Simulation summary

Within HSE06 hybrid DFT, Nb substituting for Ge in stannite Cu2ZnGeS4 (I-42m) (1 in 5) is found to have a cell parameter a of 5.341 angstrom, a length of lattice vector c of 10.70 angstrom, a ⟨dNN⟩ (dopant site, 4-fold coordination) of 2.345 angstrom and a ΔV_atom/V_atom of 0.928 %. Within DFT (PBEsol), a (11-20) film of Ca2LaAg2Ge2 (about 11 Å thick (on the ordered crystal's own axes)) is found to have a cell parameter a of 7.903 angstrom, a unit-cell edge length b of 9.577 angstrom, an average nearest-neighbour interatomic distance of 2.798 angstrom and a thickness between the outermost atoms of 9.681 angstrom. Within r2SCAN meta-GGA, Se substituting for S in TiS (P63/mmc) (1 in 18) is found to have a cell parameter a of 3.279 angstrom, a length of lattice vector c of 6.430 angstrom, a ⟨dNN⟩ (dopant site, 6-fold coordination) of 2.565 angstrom and a ΔV_atom/V_atom of 0.943 %. Within r2SCAN meta-GGA, HfZrTi2As2 (I4mm) is found to have a cell parameter a of 3.763 angstrom and a length of lattice vector c of 14.81 angstrom.